Computed values

PBEsol run on Mg2V2O7 [C2/m], -1% biaxial strain in the (100) plane finished: lowest optical phonon at the zone centre (negative if imaginary) = 55.32 cm⁻¹, mean electronic relative permittivity = 4.405, long-wavelength refractive index (mean over directions) = 2.099
PBEsol+DMFT run on MnIn2S2Se2 [P1], lattice parameters set to MnGa2S2Se2 values finished: theoretical band gap = 1.62 eV